DFT results

With PET-OMat-S (machine-learned potential), we obtain for MgScZnIn (space group F-43m) a polycrystalline longitudinal sound velocity of 4.074 km/s, a polycrystalline shear wave velocity of 2.032 km/s and an elastic Debye temperature θ_D of 248.0 K.

Calculations on orthorhombic WTi2VO8 (space group Cmmm) with DFT (PBEsol) (remark: not the ground state) yield a polycrystalline longitudinal sound velocity of 7.741 km/s, a polycrystalline shear wave velocity of 4.135 km/s and an elastic Debye temperature θ_D of 628.1 K.